Computed values

We ran DFT-r2SCAN on intermetallic VPdCu (P4/nmm) and found that its smallest copper–copper separation d$_{min}$ is 2.45 Å, its smallest vanadium–vanadium separation d$_{min}$ is 2.57 Å and its shortest V–Pd bond length is 2.61 Å.
When intermetallic Sr$_{3}$Pt$_{3}$Zn (Cmcm) is calculated with DFT-r2SCAN, the shortest Pt–Zn bond length is 2.61 Å, the smallest platinum–platinum separation d$_{min}$ is 2.75 Å and the shortest Sr–Pt bond length is 3.06 Å.
We ran DFT-r2SCAN on intermetallic Ta$_{4}$MoCr (P4/mmm) and found that its shortest Ta–Cr bond length is 2.70 Å and its shortest Ta–Mo bond length is 2.75 Å.
When MnGa$_{2}$O$_{4}$ (manganese gallate) (I$\bar{4}$) is calculated with r²SCAN+U, the shortest Ga–O bond length is 1.84 Å and the shortest Mn–O bond length is 2.08 Å.
We ran DFT-r2SCAN on Cs3BO3 (Pbam) and found that its shortest B–O bond length is 1.39 Å and its shortest Cs–O bond length is 2.82 Å.
We ran DFT-r2SCAN on Rh2MnGa (Fm-3m) and found that its shortest Rh–Ga bond length is 2.61 Å and its shortest Rh–Mn bond length is 2.61 Å.
When intermetallic CrRh$_{2}$Ir$_{5}$ (I4/mmm) is calculated with DFT-r2SCAN, the shortest Cr–Ir bond length is 2.68 Å, the smallest iridium–iridium separation d$_{min}$ is 2.68 Å and the smallest rhodium–rhodium separation d$_{min}$ is 2.69 Å.
We ran DFT-r2SCAN on intermetallic NiCu$_{4}$Al$_{5}$ (C2/m) and found that its shortest Cu–Al bond length is 2.38 Å and its shortest Ni–Al bond length is 2.44 Å.